First-principles data

compound, symmetry, system, theory, remark, result
tetragonal CaGePtSi2, I4mm, -, HSE, -, electronic density of states near the Fermi level (within about 0.4 eV) 0.235 states/eV per atom
trigonal BaCa2Fe2O9Ru, P3m1, -, r²SCAN, -, electronic density of states near the Fermi level (within about 0.4 eV) 0.179 states/eV per atom; spin polarization ratio near the Fermi energy 4.51 %; largest local spin magnetic moment μ_spin 3.546 μB
hexagonal Ge2IrMg4Pd, P-6m2, -, HSE03, -, electronic density of states near the Fermi level (within about 0.4 eV) 0.160 states/eV per atom; shear modulus (VRH average) 58.42 GPa; E_Hill 145.9 GPa; elastic stiffness constant C11 214.4 GPa; elastic stiffness constant C12 107.3 GPa; elastic stiffness constant C13 30.38 GPa
tetragonal In6Ir, P4/mmm, -, HSE, -, electronic density of states near the Fermi level (within about 0.4 eV) 0.390 states/eV per atom
orthorhombic Cu2Ga9Sc3, Immm, "neutral Cu vacancy, supercell of 42 atoms", HISS, -, electronic density of states near the Fermi level (within about 0.4 eV) 0.276 states/eV per atom
orthorhombic Pd12Sr, Immm, "neutral Pd vacancy (site 1 of 3), supercell of 26 atoms", r2SCAN+D3(BJ), -, electronic density of states near the Fermi level (within about 0.4 eV) 1.349 states/eV per atom
orthorhombic In3MgSc4, Pmma, "neutral In vacancy (site 3 of 3), supercell of 32 atoms", MS1, -, electronic density of states near the Fermi level (within about 0.4 eV) 0.830 states/eV per atom
monoclinic Hf2N8NbZr5, P2/m, -, r2SCAN+D3(BJ), -, electronic density of states near the Fermi level (within about 0.4 eV) 0.311 states/eV per atom
tetragonal Ag3Al5, P4mm, "neutral Ag vacancy (site 3 of 3), supercell of 32 atoms", HISS, -, electronic density of states near the Fermi level (within about 0.4 eV) 0.248 states/eV per atom
Mg2Sn5, P4/mbm, -, OFR2, doubtful, electronic density of states near the Fermi level (within about 0.4 eV) 0.455 states/eV per atom
cubic Al3Co2Si, Fd-3m, -, HISS, -, electronic density of states near the Fermi level (within about 0.4 eV) 0.226 states/eV per atom; shear modulus (VRH average) 118.4 GPa; E_Hill 291.7 GPa; elastic stiffness constant C11 345.4 GPa; elastic stiffness constant C12 98.90 GPa; elastic stiffness constant C44 115.3 GPa
tetragonal AgBa2Sb4Zn3, P-4m2, "Sn at the Sb position (site 1 of 3), 12.5% Sn-doped", optB88-vdW, doubtful, electronic density of states near the Fermi level (within about 0.4 eV) 0.261 states/eV per atom